First-principles data

Calculations on Cl₄H₂KTl in I422, No. 97 with r2SCAN yield an average volume per atom of 24.1 Å^3/atom. With PBEsol, we obtain for Sc2S3 in Immm a θ_D^el of 434.2 K. Calculations on B₃CNi₈ in P422, No. 89 with r2SCAN yield an enthalpy of formation of -0.09 eV per atom. With SOGGA, we obtain for Ti2Cr in Cmcm a near-Fermi-level density of states (DOS, window half-width ≈ 0.2 eV) of 1.462 states/eV per atom.